Simulation summary

At the r2SCAN level, CoNiCu$_{2}$ (110) [Pmmm, No. 47] (4.1 Å film) shows a density of states within about 0.2 eV of the Fermi level of 0.689 states/eV per atom, a spin polarisation near the Fermi level of -58.91 % and a largest spin moment on one atom of 1.998 μB. According to rSCAN, an Au atom occupying a Cu lattice site in NiCuAl$_{2}$ [P4/mmm, No. 123] (25% Au) (remark: doubtful: the average over energy may be far from the value at the Fermi level itself, and can even change the other way) has a density of states within about 0.4 eV of the Fermi level of 0.232 states/eV per atom. At the PBEsol level, HfZrO4 [P21/c] shows a calculated smallest direct gap of 3.733 eV. According to PBEsol, Mg substituting for Al in layered hexagonal AlN [P63/mmc] (1 in 16) (remark: doubtful) has a net spin moment of the cell of 0.118 μB and a largest spin moment on one atom of 0.008 μB. According to LDA, CoNiGeSi (001) [P2$_{1}$/m, No. 11] (5.8 Å film) has a work function of 4.3 eV. At the LDA level, B20 MnSi [P2$_{1}$3, No. 198] (remark: doubtful: it includes the strain energy of another functional's geometry) shows a formation energy of -0.5 eV per atom. Measurements on it find a formation enthalpy of -14.48 kcal/mol (298 K). According to r2SCAN, rocksalt InN (110) [Fm$\bar{3}$m, No. 225] (16.5 Å film) has a calculated band gap of 0.0 eV. Experimentally, bulk InN (P63mc) has a band gap of 0.7 eV (approximate). At the PBE level, MoSi [P2$_{1}$3, No. 198] shows a calculated band gap of 0.0 eV. At the PET-OMat-S (machine-learned potential) level, HfNbN2 [P-3m1] shows a formation energy of -1.4 eV per atom. At the PBEsol level, a F atom occupying an O lattice site in rutile-type ZrO$_{2}$ [P4$_{2}$/mnm, No. 136] (under +1% of biaxial strain in the (001) plane, 12.5% F) shows a lattice constant a of 4.902 Å, a lattice constant c of 3.251 Å, a mean distance from the doped site to its 3 nearest neighbours of 2.259 Å and a change in volume per atom of 0.872 %. According to HSE06@PBE, a film, in (11$\bar{2}$0) orientation, of ordered Ga$_{0.5}$Al$_{0.5}$N (about 8 Å thick, with In for the outermost Ga) has an ionization energy of 6.0 eV. According to r2SCAN, a C atom occupying a B lattice site (site 2 of 3) in MoB$_{2}$ [P6$_{3}$/mmc, No. 194] (3.12% C) has a density of states within about 0.4 eV of the Fermi level of 0.291 states/eV per atom. At the PBE level, ScVSi$_{2}$ (100) [Pmn2$_{1}$, No. 31] (3.6 Å film) shows a surface energy of 1.7 J/m². According to LAK, MgZn$_{3}$S$_{2}$Se$_{2}$ [Fmm2, No. 42] (remark: doubtful: it includes the strain energy of another functional's geometry) has a formation energy of -1.1 eV per atom. According to MS2, SiC [P3m1, No. 156] has a calculated widest gap near the Fermi level of 2.052 eV and a calculated gap between filled and empty levels of 2.052 eV. Experiment gives SiC (4H, P63mc) a band gap of 3.23 eV (300 K). According to MACE-MPA-0 (machine-learned potential), wurtzite MgTe (11$\bar{2}$0) [P6$_{3}$mc, No. 186] (16.0 Å film) has a surface energy of 0.3 J/m². At the PW91 level, cubic Mg$_{2}$Ge (111) (11.1 Å film) shows an ionization energy of 3.3 eV. According to r2SCAN, Mg$_{3}$S$_{2}$Te [P3m1, No. 156] has a lattice constant a of 4.181 Å and a lattice constant c of 10.32 Å. According to PBEsol, In$_{2}$GaAs$_{2}$Sc$_{3}$N$_{8}$ [Pm, No. 6] has a volume of 14 Å³ per atom. At the WC level, Pd (111) (4.5 Å film) shows a density of states within about 0.2 eV of the Fermi level of 2.336 states/eV per atom. At the PBEsol level, Ga$_{2}$Al$_{3}$NP$_{4}$ [Cm, No. 8] (remark: doubtful) shows an electron effective mass of 0.46 electron masses. According to PBE+D3(BJ), a neutral S vacancy defect (next to 3 Mo) in TaMo$_{3}$S$_{6}$Se$_{2}$ [Imm2, No. 44] (24-atom cell) has a mean outward shift of the defect site's first shell of neighbours of -0.021 Å and a largest shift of a host atom of 0.043 Å. At the WC level, BaGa$_{4}$Sn [P3m1, No. 156] (remark: doubtful: it includes the strain energy of another functional's geometry) shows an energy of mixing from BaSn5 and BaGa5 in the P6/mmm structure of 22.41 meV/atom. According to r2SCAN+D3(BJ), a neutral Si vacancy defect in willemite-II Si$_{3}$N$_{4}$ [I$\bar{4}$3d, No. 220] (28-atom cell) has a net spin moment of the cell of 4 μB and a largest spin moment on one atom of 0.519 μB.